Computed values

- Rb2AuBr4 (P4/mmm): r²SCAN density of states within about 0.4 eV of the Fermi level 0.327 states/eV per atom, shear modulus (Hill average) 6.53 GPa, Young's modulus (Hill average) 16.46 GPa, elastic constant C11 20.13 GPa, elastic constant C12 7.01 GPa, elastic constant C13 7.27 GPa
- AuInSn (F-43m), Zn substituting for In, 1 in 8: LDA (remark: doubtful) density of states within about 0.4 eV of the Fermi level 0.337 states/eV per atom
- MoNb₂Zr₃N₆ (No. 156), Ta incorporated on the Nb sublattice (site 2 of 2), 1-in-8 replacement: optPBE-vdW density of states within about 0.4 eV of the Fermi level 0.408 states/eV per atom
- ZnNiMg₄ (No. 69): GAM density of states within about 0.4 eV of the Fermi level 0.412 states/eV per atom
- AlCuPtTi (No. 216), neutral interstitial H, simulation box of 32 atoms: rev-vdW-DF2 density of states within about 0.4 eV of the Fermi level 0.358 states/eV per atom
- CeAl2Ge2 (P-3m1), neutral Al vacancy, 30-atom cell: HSEsol (remark: doubtful: the cells may be in different spin or electronic states, so their differences needn't come from the stated change) density of states within about 0.4 eV of the Fermi level 0.224 states/eV per atom, spin polarisation near the Fermi level 3.65 %, net spin moment of the cell 6.268 μB, largest spin moment on one atom 0.982 μB
- Cu₉YMg₂ (No. 166), Au incorporated on the Cu sublattice (site 1 of 3), Au doping level: 11.1%: LAK density of states within about 0.4 eV of the Fermi level 0.421 states/eV per atom
- WTa₂Se₂Te₄ (No. 156), neutral missing Ta atom (site 2 of 2), simulation box of 36 atoms: HSE (remark: doubtful: the cells may differ in a second way, such as a distortion that only some of them made, so their differences needn't come from the stated change) density of states within about 0.4 eV of the Fermi level 0.296 states/eV per atom
- PtGaSi (P4/nmm), neutral Si-on-Ga antisite, 24-atom cell: optB88-vdW density of states within about 0.4 eV of the Fermi level 0.281 states/eV per atom
- PtNi3GeSi3 (R3), neutral Pt vacancy, 32-atom cell: vdW-DF-cx density of states within about 0.4 eV of the Fermi level 0.422 states/eV per atom
- TiRhPdGa (I-4m2): r2SCAN+SOC density of states within about 0.4 eV of the Fermi level 0.501 states/eV per atom
- In₃PdIrTi₃ (No. 174), Mo incorporated on the Ti sublattice, 1-in-9 replacement: HSE density of states within about 0.4 eV of the Fermi level 0.467 states/eV per atom
- Ti6CN2O3 (P-1): HSE density of states within about 0.4 eV of the Fermi level 0.323 states/eV per atom
- ZnSc₃O (No. 176), neutral interstitial C, simulation box of 30 atoms: GGA-PBEsol density of states within about 0.4 eV of the Fermi level 0.748 states/eV per atom
- Al₂AgSc₂ (No. 127), Au incorporated on the Ag sublattice, 1-in-6 replacement: r²SCAN density of states within about 0.4 eV of the Fermi level 0.644 states/eV per atom
- In₂Au (No. 225): v2-sregTM density of states within about 0.4 eV of the Fermi level 0.322 states/eV per atom
- Ir₃Ru₃V₂ (No. 6): HSE density of states within about 0.4 eV of the Fermi level 0.714 states/eV per atom
- Al₁₀Ba₇ (No. 166), Zn incorporated on the Al sublattice (site 2 of 3), 1-in-20 replacement: r2SCAN+SOC density of states within about 0.4 eV of the Fermi level 0.448 states/eV per atom
- La₂Mg₃Ba (No. 123): LDA density of states within about 0.4 eV of the Fermi level 1.058 states/eV per atom
- H-phase AlTi₂N, H incorporated on the N sublattice, 1-in-8 replacement: HSE density of states within about 0.4 eV of the Fermi level 0.375 states/eV per atom
- Sn₃Ag₂La₂ (No. 11), neutral missing La atom (12-fold site), simulation box of 28 atoms: SG4 density of states within about 0.4 eV of the Fermi level 0.398 states/eV per atom
- D024 Pd₃Ti (No. 194), Fe incorporated on the Ti sublattice (site 2 of 2), 1-in-12 replacement: r²SCAN density of states within about 0.4 eV of the Fermi level 0.318 states/eV per atom, spin polarisation near the Fermi level -13.33 %, net spin moment of the cell 4.398 μB, largest spin moment on one atom 3.607 μB
- MoNb₃ (No. 69): SG4 density of states within about 0.4 eV of the Fermi level 1.061 states/eV per atom
- Pt2Ag (P3), Co substituting for Pt (site 1 of 4), 1 in 24: r²SCAN density of states within about 0.4 eV of the Fermi level 0.741 states/eV per atom, spin polarisation near the Fermi level -2.57 %, net spin moment of the cell 3.194 μB, largest spin moment on one atom 2.335 μB
- Mo₂W₅C₇ (No. 187): HSE density of states within about 0.4 eV of the Fermi level 0.116 states/eV per atom
- ZrScSi (No. 157), Al incorporated on the Si sublattice (next to 6 Sc and 3 Zr), 1-in-18 replacement: r²SCAN density of states within about 0.4 eV of the Fermi level 0.990 states/eV per atom
- MgZn2-type BaNa₂, neutral interstitial N, simulation box of 36 atoms: HSE density of states within about 0.4 eV of the Fermi level 0.679 states/eV per atom
- Cu₄NiCa (No. 187): r²SCAN density of states within about 0.4 eV of the Fermi level 0.364 states/eV per atom
- Au₂Nb₃ (No. 139), Ir incorporated on the Au sublattice, Ir doping level: 10%: BEEF-vdW density of states within about 0.4 eV of the Fermi level 0.712 states/eV per atom
- TaFeBa₂O₆ (No. 123): GGA-PBEsol (remark: not the ground state) density of states within about 0.4 eV of the Fermi level 0.209 states/eV per atom, spin polarisation near the Fermi level -45.85 %, largest spin moment on one atom 3.262 μB
- Mo₃TaSe₆Te₂ (No. 1), I incorporated on the Te sublattice (next to 1 Mo and 2 Ta), 1-in-4 replacement: HISS density of states within about 0.4 eV of the Fermi level 0.156 states/eV per atom
- InNb₂Hf₂ (No. 139), Sn incorporated on the In sublattice, 1-in-5 replacement: r²SCAN density of states within about 0.4 eV of the Fermi level 0.829 states/eV per atom